Computed values

tetragonal CoAg$_{6}$Al (P4/mmm), (001) in-plane biaxial strain of +0.75%
functional: EAM (force field)
average volume per atom: 16 Å3/atom

CsLaTa2O6 (Fm-3m)
functional: MACE-MPA-0 (machine-learned potential)
average volume per atom: 14 Å3/atom

CaTcF6 (R-3)
functional: GAM
average volume per atom: 19 Å3/atom

triclinic La$_{4}$Pd$_{3}$Rh (P$\bar{1}$), (001) in-plane biaxial strain of +2%
functional: HISS
average volume per atom: 26 Å3/atom

rhombohedral Co$_{3}$PtCu (R3m), at 7.5 gigapascals
functional: EAM (force field)
average volume per atom: 12 Å3/atom

cubic Ba$_{2}$CdSeO$_{6}$ (Fm$\bar{3}$m)
functional: rev-vdW-DF2
average volume per atom: 14 Å3/atom

monoclinic InHfZr$_{4}$N$_{4}$ (Cm)
functional: PET-OMAD-S (machine-learned potential)
average volume per atom: 14 Å3/atom

monoclinic Sn$_{2}$Pb$_{2}$HgSe$_{5}$ (Cm)
functional: r2SCAN meta-GGA
average volume per atom: 28 Å3/atom

MnInAl2 (I4/mmm)
functional: DFT-LDA
average volume per atom: 15 Å3/atom

monoclinic ZnAlInS$_{2}$Te$_{2}$ (C2)
functional: PET-MAD-S 1.6 (machine-learned potential)
average volume per atom: 28 Å3/atom

V3Nb3Ge2Si (P-62m), at 20 GPa
functional: DFT (PBEsol)
average volume per atom: 14 Å3/atom

monoclinic Ni$_{4}$AuIn (C2/m)
functional: DFT (PBEsol)
average volume per atom: 13 Å3/atom